DFT results

L10 TaIr
functional: RPA@r2SCAN
formation energy from the elements: -0.63 eV/atom

Rh5Sn3 (Cmmm, #65)
functional: N12
formation energy from the elements: -0.55 eV/atom

Cs2NaRhCl6 (P-3m1, #164)
functional: DFT-HSE06
remark: doubtful: it includes the strain energy of another functional's geometry
formation energy from the elements: -1.62 eV/atom

MnPdPt2O6 (Cmmm, #65)
functional: mBEEF
remark: not the ground state; doubtful: it includes the strain energy of another functional's geometry
formation energy from the elements: -1.00 eV/atom

Ta4Au (I4/m)
functional: DFT-HSE06
formation energy from the elements: -0.04 eV/atom

Ti4N3O (Cmmm)
functional: DFT-r2SCAN
formation energy from the elements: -2.16 eV/atom

Mg3SnSe4 (I-42m, #121)
functional: rMS-RPBEl
formation energy from the elements: -0.93 eV/atom

CuIn2BiSe2 (I-4m2)
functional: DFT-PBEsol
formation energy from the elements: -0.18 eV/atom

In2BiSbO8 (Immm)
functional: DFT-HSE06
formation energy from the elements: -1.35 eV/atom

CdV2Te4 (C2/m, #12)
functional: DFT-HSE06
formation energy from the elements: -0.65 eV/atom

Hf3ZrMo6Cr2 (R3m, #160)
functional: DFT-PBEsol
formation energy from the elements: -0.12 eV/atom

HfScRh2Cu2Si4 (C222, #21)
functional: AM05
formation energy from the elements: -0.74 eV/atom

FeRh4 (I4/m)
functional: DFT (LDA)
remark: not the ground state; doubtful: it includes the strain energy of another functional's geometry
formation energy from the elements: 0.04 eV/atom

Sn2Bi2STe4 (R3m, #160)
functional: mBEEF
remark: doubtful: it includes the strain energy of another functional's geometry
formation energy from the elements: -0.21 eV/atom

CaC2N2S2 (C2/c, #15)
functional: optB88-vdW
remark: doubtful: it includes the strain energy of another functional's geometry
formation energy from the elements: -0.61 eV/atom

Be4CdZn3Se8 (P3m1, #156)
functional: DFT-PBEsol
formation energy from the elements: -0.66 eV/atom

Sc2C (P-3m1, #164)
functional: HSE06+D3(BJ)
formation energy from the elements: -0.58 eV/atom

FrBaF3 (R3c, #161)
functional: rev-vdW-DF2
remark: doubtful: it includes the strain energy of another functional's geometry
formation energy from the elements: -3.46 eV/atom

BaVAsO6 (P312, #149)
functional: MS1
formation energy from the elements: -2.27 eV/atom

Hf4C2AsTe (P-6m2)
functional: DFT-r2SCAN
formation energy from the elements: -1.05 eV/atom

ordered Sn0.5Ge2.5C (R3m, #160)
functional: DFT-r2SCAN
formation energy from the elements: 0.52 eV/atom

MgHgMo2N4 (P-3m1, #164)
functional: DFT-PBEsol
formation energy from the elements: -0.48 eV/atom

BaSrBeAs2 (Cmc2_1, #36)
functional: DFT-PBEsol
formation energy from the elements: -0.88 eV/atom

NbV3O10 (Pm)
functional: rVV10
formation energy from the elements: -2.53 eV/atom

SiC (P3m1, #156)
functional: DFT-HSE06
formation energy from the elements: -0.31 eV/atom
experiment: SiC (phase not stated): formation enthalpy = -65.3 kJ/mol (298 K)

CaSi3Ge (Fmm2)
functional: DFT (LDA)
remark: doubtful: it includes the strain energy of another functional's geometry
formation energy from the elements: -0.14 eV/atom

CsAgSe (P63/mmc)
functional: DFT-r2SCAN
formation energy from the elements: -0.82 eV/atom

Cu2InBTe4 (I-4, #82)
functional: DFT-HSE06
formation energy from the elements: -0.17 eV/atom

MgTiCu2 (Fm-3m, #225)
functional: DFT-PBEsol
formation energy from the elements: -0.08 eV/atom

Mg2SnGeO6 (C2/m, #12)
functional: DFT-r2SCAN
formation energy from the elements: -2.17 eV/atom

InSi2HS (P3m1, #156)
functional: r2SCAN+rVV10
formation energy from the elements: -0.26 eV/atom

Ca2H2O2ClBr (P3m1, #156)
functional: DFT-PBEsol
formation energy from the elements: -2.16 eV/atom